compound	symmetry	functional	shear modulus G [GPa]	Young's modulus E [GPa]	Poisson's ratio	theoretical density [g/cc]	bulk modulus under hydrostatic loading [GPa]	universal anisotropic index
BaRhAl$_{4}$Si$_{2}$	P4/mmm	r2SCAN	56.1	140	0.24	4.40	91.2	0.03